Computed values

Calculations on neutral Mn on the Ge site (site 2 of 8) in Y4MnGe8 (Pmm2) (26-atom simulation cell, with respect to the elemental phases) with r2SCAN (remark: doubtful) yield an E_f of 1.39 eV. With PBEsol, we obtain for neutral Ag on the Mg site in MgAg2Cu (I-4m2) (36-atom simulation cell, with respect to the elemental phases) an E_f of 0.69 eV.